Calculated properties

Within DFT (LDA), a nanosheet of 2H-tungsten telluride (2 layers) is found to have an ionization energy of 4.75 eV. Within DFT-HSE06, the CuPt-ordered In₀.₅Ga₀.₅Sb(112̄0) surface (11.4 Å film) is found to have an ionization energy of 4.90 eV.